Computed values

DFT (r2SCAN) run on Hf2NbPb [P4/mmm] finished: density ρ = 12.78 g cm⁻³, energy relative to competing phases = -29 meV per atom, cohesion energy = 5.62 eV atom⁻¹, DOS at EF = 0.56 per eV per atom
HSE06+D3 run on OPTbZn [R-3m] finished: density ρ = 7.04 g cm⁻³, energy relative to competing phases = -72 meV per atom
vdW-DF-cx run on GeSr2 [Pnma] finished: density ρ = 4.23 g cm⁻³, energy relative to competing phases = -49 meV per atom
DFT (r2SCAN) run on Ni2SnZn [Fm-3m] finished: density ρ = 9.33 g cm⁻³, energy relative to competing phases = 74 meV per atom, cohesion energy = 3.67 eV atom⁻¹, DOS at EF = 0.42 per eV per atom